r²SCAN predicts that calcium ferrite-type NaRh2O4 has a modulus of rigidity of 78 GPa and an elastic modulus of 204 GPa.
r²SCAN gives Fe31Pd32Si [I4/mmm] a modulus of rigidity of 71 GPa and an elastic modulus of 189 GPa.
r2SCAN+rVV10 predicts that Li4CrO5 [C2/c, No. 15] has a modulus of rigidity of 41 GPa and an elastic modulus of 105 GPa.
r²SCAN predicts that Ni3Pt4Al [I4/mmm] has a modulus of rigidity of 92 GPa and an elastic modulus of 242 GPa.
r²SCAN predicts that Zr3Au [Pm-3m] has a modulus of rigidity of 13 GPa and an elastic modulus of 36 GPa.
r²SCAN predicts that U2RuC2 [I4/mmm] has a modulus of rigidity of 51 GPa and an elastic modulus of 140 GPa.
r2SCAN+rVV10 predicts that Sc2InSe4 [C2/m, No. 12] has a modulus of rigidity of 23 GPa and an elastic modulus of 58 GPa.
r²SCAN predicts that Ca2Ni3O8 [C2/m] has a modulus of rigidity of 61 GPa and an elastic modulus of 160 GPa.
r²SCAN gives Ba24CoMo7O48 [P-1, No. 2] a modulus of rigidity of 39 GPa and an elastic modulus of 102 GPa.
r2SCAN+rVV10 gives ScGe3Te6 [P21/m] a modulus of rigidity of 15 GPa and an elastic modulus of 37 GPa.
r2SCAN+U predicts that ZnNi7B16O32 [C2, No. 5] has a modulus of rigidity of 119 GPa and an elastic modulus of 300 GPa.
PBEsol predicts that Y4Sb3Se [Cmmm, No. 65] has a modulus of rigidity of 42 GPa and an elastic modulus of 104 GPa.